Q: What does r2SCAN+rVV10 give for C2H12F6N6Zr in P-1?
A: The energy above hull is 0.0 meV/atom, the cohesive energy is 4.38 eV/atom and the density is 2.21 g/cm³.